Simulation summary

Zn2SnO4 (P4122), with 12.5% of Zn replaced by W (3.1 × 10^21 cm^-3) (neutral impurity under periodic boundary conditions, site surrounded by 6 O, site-symmetry group 2, cell held at the undoped r2SCAN lattice, without spin-orbit coupling) was studied in HSE06 on r2SCAN geometries (remark: not checked against measurements; the valence band edge is ill-defined), where its theoretical average energy of the spin-majority W d gap state, referenced to the valence-band maximum equals 2.84 eV, its theoretical Ed,min − EV for the majority-spin W d level in the gap equals 2.37 eV, its theoretical top of the majority-spin W d level in the gap above the valence band edge equals 3.04 eV, its occupation of the in-gap W d level in the majority-spin channel equals 100 % and its PDOS weight on W of the majority-spin W-d in-gap state equals 78 %.

Cu at an interstitial site in Al3InAs4 (P-43m) (atomically ordered alloy) was studied in DD-RSH-CAM (remark: a lower state may be missing; less sure for a partly filled d or f shell; this method missed its lab check), where its (+/0) thermodynamic transition level above the valence band edge equals 2.19 eV and its (+/0) thermodynamic transition level below the conduction band edge equals 0.07 eV.

Within DD-PBE0 + transition-state theory with r2SCAN prefactors, H at an interstitial site in amorphous In-Zn oxide (In:Zn = 2:1 at. ratio) (sample #6, 168 atoms) (remark: a learned potential made the glass; the activation energy is too high, to judge by measurements; corrected for the glass's own relaxation) is found to have an activation energy of the defect's diffusivity at charge +1, 100 to 400 °C of 0.88 eV and a log10 of the diffusion prefactor in cm²/s (charge +1, 100 to 400 °C) of -2.3.

A native P interstitial in 3C-GaP (total magnetic moment 0 μB for q = +1 and 1 μB for q = 0, metastable configuration at q = +1) was studied in DD-r2SCAN + one-dimensional multiphonon theory with HSE06 coupling (remark: such values missed their lab check badly, and real capture can be far faster), where its direct multiphonon hole capture cross-section at 300 K, charge state 0 equals 5e-16 cm².

The ligand transfer F* + SnCl4 → Cl* + SnFCl3, which hands Cl to a top Zn atom (originally bonded to 5 F) on ZnF2(110) slab (surface area of 1.65 nm² per cell) was studied in HSE06-D3(BJ)//r2SCAN+rVV10 (remark: not checked against measurements; the product has a lower form), where its overall reaction energy, separated reactants to separated products equals 0.62 eV and its desorption energy (E_des) of the gas-phase product equals 2.14 eV.

F on O's site next to P on Si's site in HfSiO4 (I41/amd) (charge -1, spin 1/2, about C1 symmetry, nucleus: O with 1 Si at 1.66 Å and 2 Hf at 2.11 to 2.12 Å, 2.71 Å from the atom with the most spin) was studied in HSE06 (remark: this charge is never the stable one), where its p-orbital spin population in the atom's PAW sphere equals 0.007 electrons.

crystalline GaSb (F-43m) containing 6.25 C_Ga impurities per hundred Ga sites (1.1×10²¹ cm⁻³) (regular array of uncharged dopant atoms, r2SCAN+rVV10-optimized cell of the undoped host, spin-orbit effects omitted) was studied in LAK on r2SCAN geometries (remark: not checked against measurements; its carriers are neither clearly free nor bound), where its theoretical average majority-spin in-gap impurity band energy relative to the VBM equals 0.57 eV, its theoretical energy of the in-gap impurity band bottom in the majority-spin channel with respect to the valence band edge equals 0.00 eV, its theoretical highest energy of the dopant-induced gap band in the majority spin channel with respect to the VBM equals 0.74 eV, its occupation of the spin-up (majority) impurity band in the bandgap equals 61 %, its C contribution to the majority-spin impurity band in the band gap equals 13 % and its projection of the spin-up (majority) in-gap impurity band onto the atoms adjacent to C equals 41 %.

Within r2SCAN+rVV10, the band of the bend of CH bonded to two C and Ru (mixed with the C-C stretch of CH bonded to two C and Ru; the 4th highest in wavenumber of 6 such; 2 modes per cell) at the reacting site after the step O-H* + RuCpEt(CO)2 → O-Ru(C5H5)(CO)2* + C2H6 on α-cristobalite SiO2(101) surface with 4.9 single silanol groups per nm² (in-plane cell area of 1.6 nm²) (remark: the product may have lower forms) is found to have a contribution of the assigned motion to the band of 56 %.

A C atom (in a molecule with no bond to the surface; bonded to H, N and C; one of 2 alike) of intact adsorbed pyrrole on amorphous HfO2 with 6.7 OH groups/nm² (adsorbate coverage of 0.84 per nm²) was studied in r2SCAN ΔSCF on r2SCAN+rVV10 geometries (remark: not checked against measurements; one small patch, and a learned potential made the glass), where its core-level C 1s binding-energy shift (relative to C bonded to H, N and C in gaseous pyrrole) equals -0.87 eV, its initial-state part of the C 1s shift (relative to C bonded to H, N and C in gaseous pyrrole) equals 0.43 eV and its final-state (screening) part of the C 1s shift (relative to C bonded to H, N and C in gaseous pyrrole) equals -1.30 eV.

A neutral Al atom on C's site in hydrogen-terminated diamond (001) (2×1) surface (A = 1.01 nm² per surface cell) was studied in r2SCAN+rVV10, where its Bader charge of the Al atom (in the top atomic layer, without that site's H) equals 2.17 e.

An Y-for-Zr substitution in ZrHfO4 (P21) (atomically ordered alloy, growth limit most favourable to defect formation, yttrium and zirconium chemical potentials of -8.3 and -9.04 eV, respectively, measured from the elements) was studied in r2SCAN with HSE06 band edges (remark: not checked against measurements), where its E_f(q = +1, EF = E_VBM) equals 1.13 eV.

Within rev-vdW-DF2, the reaction Ir(EtCp)* + O* → Ir* + cyclo[C(CH2CH3)(O)CHCHCHCH]* on Ir(100) (remark: this method puts whole depositions too far uphill) is found to have a reaction energy with each species adsorbed separately of 0.67 eV.

An O atom (bonded to 3 Ga; 3.97 Å from the defect) at an O vacancy with one H 3.5 Å away (charge -1; as H on metal; the missing O was bonded to 2 Ga and 1 Zn; the metals nearest to the vacant site are Ga at 1.3 Å, Ga at 1.8 Å, Zn at 2.1 Å, Ga at 3.2 Å and Ga at 3.5 Å) in non-crystalline Ga-Zn oxide of metal composition Ga:Zn = 2:1 was studied in LAK on r2SCAN geometries (remark: such values missed their lab check; a learned potential made the glass; metals trap two of the electrons), where its C_Q(¹⁷O) equals 5.41 MHz.

Within HSE06 on r2SCAN geometries, a Zn atom (bonded to 4 O; 3.36 Å from the defect) at an O vacancy (charge 0; the missing O was bonded to 1 Ga and 2 Zn; nearest metals Ga at 1.5 Å, Zn at 1.7 Å, Zn at 2.2 Å, Zn at 3.1 Å and Zn at 3.2 Å) in amorphous In-Ga-Zn-O (In:Ga:Zn = 1:1:4) (remark: such values missed their lab check; a learned potential made the glass) is found to have a zinc-67 quadrupolar coupling C_Q of 13.5 MHz.

A pair made of B on the N site and B on the N site in h-BN (P63/mmc) (at the measured lattice, charge -2, atom: N with 3 B at 1.38 to 1.44 Å, 2.5 Å from the defect) was studied in r2SCAN ΔSCF (remark: such values missed their lab check), where its N 1s binding energy shift with respect to the pristine bulk equals -2.86 eV, its initial-state contribution to the N 1s core-level shift relative to the perfect crystal equals -2.73 eV and its screening contribution to the N 1s binding-energy shift with respect to the pristine crystal equals -0.13 eV.

NiSi2 (Fm-3m) (CaF2 prototype, tensile axis ∥ [100], all other σij = 0) was studied in r2SCAN, where its transverse strain along [010] at 1% tensile strain equals -0.4 %, its transverse strain along [010] at 2.5% tensile strain equals -1.0 %, its transverse strain along [010] at 5% tensile strain equals -1.9 %, its transverse strain along [010] at 7.5% tensile strain equals -2.7 %, its transverse strain along [010] at 10% tensile strain equals -3.4 % and its transverse strain along [010] at 12.5% tensile strain equals -4.1 %.

A C atom (bonded to O and Cr; one of 5 alike) of intact adsorbed Cr(CO)6 on clean NiSi(010) surface (indexed in Pnma with b as the shortest axis) (adsorbate coverage of 0.89 per nm²) was studied in RPBE ΔSCF on r2SCAN+rVV10 geometries (remark: its lab check passed, but had no case like this; the thin slab distorts; the surface is metastable, as it has a lower form; at best metastable, as a reacted form is lower; a charge-transfer final state, so the main line may lie higher), where its C 1s binding energy (referenced to the Fermi level, calibrated to one measured line) equals 285.90 eV.

A Tc-for-Sn substitution in rutile SnO2 (charge +2, spin 1/2, about D2h symmetry, nucleus: Tc with 6 O at 1.89 to 1.93 Å, part of the defect and with the most spin) was studied in PBEsol on HSE06 geometries (remark: transition-metal guests' couplings missed their lab check; the orbital term is left out, and may be large), where its ⁹⁹Tc Fermi contact coupling equals -145 MHz and its technetium-99 anisotropic hyperfine coupling b (A∥ = a + 2b) equals -123 MHz.

A Zn atom (bonded to 3 O at 1.92 to 2.04 Å and 1 S at 2.26 Å; bonded to the added S; 1.6 Å into the amorphous InGaZn4O7 from the interface) at an O vacancy with added S (charge 0; 0.1 Å into the amorphous Al2O3 from the interface) in a stack of bilayer of a-Al2O3 on top of a-InGaZn4O7 was studied in HSE06 (remark: one small model of the interface; includes a wider rearrangement of the stack), where its zinc partial atomic charge (IAO scheme, ground state) equals 1.46 e.

Within binary-encounter-Bethe (BEB) theory on G0W0 levels//ωB97X-D3(BJ), gaseous GeH2Br2 (name: dibromogermane) (remark: not checked against measurements) is found to have an electron-impact ionisation rate coefficient for Maxwellian electrons at kT = 2 eV of 3.6e-16 m³/s, an electron-impact ionisation rate coefficient for Maxwellian electrons at kT = 3 eV of 3.2e-15 m³/s, an electron-impact ionisation rate coefficient for Maxwellian electrons at kT = 5 eV of 2.1e-14 m³/s and an electron-impact ionisation rate coefficient for Maxwellian electrons at kT = 10 eV of 1e-13 m³/s.

The band of the C-H stretch of CH bonded to two C and Ru (the lower in wavenumber of 2 such; 3 modes per cell) at the reacting site after the step Ru(chd)(CO)3 → Ru(chd)(CO)2* + CO (chd = 1,3-cyclohexadiene) on hydroxylated α-Al2O3(0001), with 15.3 bridging OH per nm² (1.4 nm² cell) was studied in PBEsol (remark: not checked against measurements; the product may have lower forms), where its IR band intensity per simulation cell (electric field along the surface normal) equals 6.4 km/mol.

Within HSE06 on r2SCAN geometries, a Ga atom (bonded to 4 O; 3.71 Å from the defect) at an O vacancy (charge +2; the missing O was bonded to 3 Ga; nearest metals Ga at 2.4 Å, Ga at 2.5 Å, Ga at 2.7 Å, Ga at 3.1 Å and Ga at 3.7 Å) in amorphous-phase Ga2O3 (remark: such values missed their lab check; a learned potential made the glass; includes a lasting rearrangement of the glass) is found to have a nuclear quadrupole coupling constant C_Q of ⁷¹Ga of -24.5 MHz.

An O atom (neighbours Ga at 1.83 Å (which has 4 O), Ga at 1.87 Å (4 O), Zn at 2.07 Å (4 O)) in non-crystalline Ga-Zn oxide of metal composition Ga:Zn = 1:1 (no defects, quench #6) was studied in r2SCAN ΔSCF (remark: not checked against measurements; a learned potential made the glass), where its O 1s core-level binding energy shift relative to the O average in the defect-free film equals 0.31 eV.

The reaction Hf-O + H2O → Hf-OH + H-O of one molecule with one Hf-O bond in vitreous La2Hf2O7 (attack on Hf with 6 O ligands, at one bond of length 2.03 Å selected for a low TS, leaving O attached to 1 Hf and 3 La at 87°, 95° and 96° relative to the bond) was studied in r2SCAN+rVV10 (remark: a learned potential made the glass), where its theoretical zone-center band gap of the bare supercell before adding the molecule equals 4.23 eV.

the reaction cyclo[C(CH3)(CHC(CH3)(O))OSi]* → SiOC(CH3)(CHC(CH3)(O))* on Rh(100) was studied in harmonic transition-state theory on r2SCAN+rVV10//rev-vdW-DF2 (remark: the same calculation in rev-vdW-DF2 missed its lab check on barriers; further bonds break past the saddle), where its log10 of the forward rate constant in s⁻¹ at 200 °C equals -1.7, its log10 of the forward rate constant in s⁻¹ at 300 °C equals 0.9, its log10 of the forward rate constant in s⁻¹ at 400 °C equals 2.7 and its log10(k_−1/s⁻¹), reverse step, T = 300 °C equals 5.9.

the reaction SiH2SiH2* → 2 SiH2* on Si-terminated Mo3Si(110) precovered with 4.4 Cl per nm² (1.35 nm² cell) was studied in rev-vdW-DF2 (remark: not checked against measurements), where its reaction energy with each species adsorbed separately equals -0.41 eV.

A pair made of a Ga-for-Zr substitution and an O vacancy defect in m-ZrO2 (charge -2, spin 1/2, on the O site with 3 Zr at a mean 2.09 Å, about C1 symmetry, nucleus: Zr with 7 O at 2.04 to 2.27 Å, 3.46 Å from the atom with the most spin) was studied in r2SCAN on HSE06 geometries (remark: not checked against measurements), where its ⁹¹Zr nuclear quadrupole coupling constant (NQCC) equals -26.0 MHz.

C on Si's site next to a vacancy of Si in 4H-SiC (P63mc) (on the hexagonal site of Si and the hexagonal site of Si, net spin 1 μB at charge +1 and 0 μB at charge 0) was studied in r2SCAN (remark: the same atoms are lower as another defect; may be a broken-symmetry spin state; the spin is unsure; such barriers missed their lab check, and real ones can be far lower), where its height of the crossing point above the initial-state minimum in the configuration coordinate diagram, hole capture at q = 0 equals 0.07 eV.

an added hydrogen atom in amorphous W2C (average over simulation cells, without tunneling correction) was studied in RPBE + harmonic transition-state theory on rescaled r2SCAN geometries and vibrations (remark: not checked against measurements; for H in metallic glasses such barriers are mostly above the measured ones; a learned potential made the glass; may be off by several orders of magnitude), where its log10 diff. coeff. (m²/s) at 25 °C equals -21.4, its log10 diff. coeff. (m²/s) at 100 °C equals -18.4 and its log10 diff. coeff. (m²/s) at 400 °C equals -13.0.

CH2CHNCCH2(a) → CH2CNCCH2(a) + H(a) on CoSi2(110)-Co/Si was studied in RPBE//rev-vdW-DF2 (remark: not checked against measurements; the surface itself rearranges), where its reaction energy with each species adsorbed separately equals 0.26 eV.

a free-standing (-111) slab of monoclinic (P21/c) ZrO2 with 6 cation layers (unpassivated, 1 Y on Zr sites plus 1 interstitial H per 44 Å² surface cell, dopants in the top cation layer) was studied in one-shot HSE06 on r2SCAN+rVV10 orbitals and geometries (remark: the same calculation in r2SCAN+rVV10 missed its lab check), where its Y segregation energy relative to the slab centre (negative if favourable) equals -1.665 eV per Y.

A pair made of a Hf-for-Al substitution and a Li-for-Al substitution in wurtzite AlN (charge +1, spin 1, about Cs symmetry, nucleus: Al with 4 N at 1.87 to 1.89 Å, 1.89 Å from the atom with the most spin, mean of 2 alike, the lower in isotropic coupling's size of 2 such) was studied in r2SCAN on HSE06 geometries, where its ²⁷Al CQ equals 3.42 MHz and its ∫(ρ↑ − ρ↓) dV over the atom's Voronoi cell equals -0.004 electrons.